Simulation summary

[r²SCAN] LiAsO3 (C2/c): κph,a (300 K, r2SCAN BTE) = 1.50 W m-1 K-1, κph(300 K) parallel to b from the Peierls–Boltzmann equation at the r²SCAN level = 1.46 W m-1 K-1, lattice contribution to the c-axis thermal conductivity at 300 K from Boltzmann transport theory at the r2SCAN level = 2.77 W m-1 K-1, r2SCAN BTE mean free path Λ50 at 50% thermal conductivity accumulation at 300 K = 10.2 nm, average LTC at 300 K excluding isotope scattering, from r2SCAN Boltzmann transport calculations = 1.99 W m-1 K-1, r2SCAN BTE 4ph share of heat-carrying phonon scattering at T = 300 K = 22.9 %
[AMSET without the carriers' screening of phonons (r²SCAN's bands fitted to HSE06's, with spin-orbit coupling)] trigonal ordered CdSe0.5S0.5 (P3m1): AMSET hole drift mobility at T = 600 K = 9 cm2/V·s, p-type PF_max (AMSET, 600 K) = 6.0 μW/(cm K²), thermoelectric power from AMSET for 10¹⁹ holes/cm³ at 600 K = 384 μV/K, ZT_max (p-type, T = 600 K, κph assumed) = 0.25, hole mobility μh at 600 K along the second-highest-mobility axis (AMSET) = 11 cm2/V·s, hole POP scattering rate at 600 K (undoped crystal) = 212.1 per ps
[HSEsol] La2Be2O5 (C2/c): magnetization M = 0.0 Bohr magnetons per atom
[r²SCAN] hexagonal Cd2Dy (P6/mmm): bulk elastic modulus = 62 GPa